Within GGA-PBE, NbTaTe$_8$ (P422, tetragonal) is found to have an E$_{form}$ of -0.3 eV atom⁻¹.
A neutral missing germanium atom (site 3 of 3) in SnGe$_3$Si$_2$N$_8$ (Pm, monoclinic) (28-atom cell) was studied in HSE, where its calculated largest gap near E$_F$ equals 0.704 eV, its calculated HOMO-LUMO energy gap ΔE$_{HL}$ equals 0.419 eV, its net μ$_{spin}$ per cell equals 4 μB and its maximum atom-resolved spin moment equals 0.629 μB.
A germanium atom occupying a phosphorus lattice site (next to 4 In) in AlIn$_4$P$_5$ (I-4, tetragonal) (1 in 15) was studied in GGA-PBEsol, where its a-axis length equals 9.199 angstrom, its lattice constant c equals 5.781 angstrom, its average bond length at the dopant site (4 nearest neighbors) equals 2.576 angstrom and its volumetric strain based on volume per atom equals 0.822 %.
A neutral missing germanium atom in GeSi$_3$ (P-4m2, tetragonal) (64-atom cell) was studied in GGA-PBEsol, where its calculated HOMO-LUMO energy gap ΔE$_{HL}$ equals 0.000 eV.